First-principles data

Compound, Space group, Functional, Result
GaRu2Y5, I4/mcm, r2SCAN, 4p-projected electron count per Ga site in the occupied bands 2.6; mean energy of the filled gallium 4p states measured from the Fermi level -1.57 eV
CCrMnSi2Y2, Cm, r2SCAN, 4d-projected electron count per Y site in the occupied bands 2.1; 3d-projected electron count per Cr site in the occupied bands 5.1; mean energy of the filled chromium 3d states measured from the Fermi level -2.19 eV; 3d-projected electron count per Mn site in the occupied bands 5.7; mean energy of the filled manganese 3d states measured from the Fermi level -2.65 eV; 3p-projected electron count per Si site in the occupied bands 3.1
CdCsF6Ga, Imma, r2SCAN, 5p-projected electron count per Cs site in the occupied bands 6.0; centroid of the occupied Cs 5p PDOS (E_VBM = 0) -5.05 eV; 4d-projected electron count per Cd site in the occupied bands 9.9; centroid of the occupied Cd 4d PDOS (E_VBM = 0) -4.85 eV; 4s-projected electron count per Ga site in the occupied bands 0.4; centroid of the occupied Ga 4s PDOS (E_VBM = 0) -5.91 eV
As2Au2BaSr, P-3m1, r2SCAN+rVV10, 4p-projected electron count per As site in the occupied bands 4.4; mean energy of the filled arsenic 4p states measured from the Fermi level -3.19 eV